First-principles data

* LaFeAl4 in Pmma, (001)-oriented surface, 20.7 Å film: r2SCAN surface energy per unit area 1.20 J m⁻²
* MoPt2-type WPt2, (010)-oriented surface, 3.9 Å film: LDA (remark: doubtful: it includes the strain energy of another functional's geometry) surface energy per unit area 3.21 J m⁻²
* Pd2Au2Bi in P4/mbm, (100)-oriented surface, 14.5 Å film: LDA (remark: doubtful: it includes the strain energy of another functional's geometry) surface energy per unit area 1.36 J m⁻²
* Co3Ga in I4/mmm, (100)-oriented surface, 7.2 Å film: PET-OMat-S (machine-learned potential) surface energy per unit area 2.02 J m⁻²